At the DFT (PBE) level, a (100) slab of tetragonal BiIn (space group P4/nmm) (7.3 Å slab) (remark: doubtful) shows an electronic DOS in a window of about ±0.2 eV centered on the Fermi energy of 0.483 states/eV per atom. At the DFT (PBEsol) level, a (100) slab of orthorhombic InMn₂B₂ (space group Cmmm) (7.2 Å slab) (remark: doubtful) shows an electronic DOS in a window of about ±0.2 eV centered on the Fermi energy of 1.268 states/eV per atom. At the AM05 level, the (110) surface of RuNiSi2 (space group P4/mmm) (6.2 Å film) shows an electronic DOS in a window of about ±0.2 eV centered on the Fermi energy of 0.519 states/eV per atom. According to DFT (PBEsol), the (11-20) surface of MgPb3 (space group P-6m2) (7.0 Å film) (remark: doubtful) has an electronic DOS in a window of about ±0.2 eV centered on the Fermi energy of 0.509 states/eV per atom.